crystal & system & theory & remark & charge state of lowest formation energy with E$_{F}$ at the silicon valence band edge [e] & q at E$_{F}$ = E$_{CBM}$ of Si [e] \\
\hline
interstitial H near the interface of Si3N4 on Si(111) & 4.1 Å into the Si from interface 2, bonded to 2 Si at charge +1, bonded to 1 Si at charge -1 & HISS & one site in one model; shallow levels aren't counted; its depth differs with its charge & 1 & -1 \\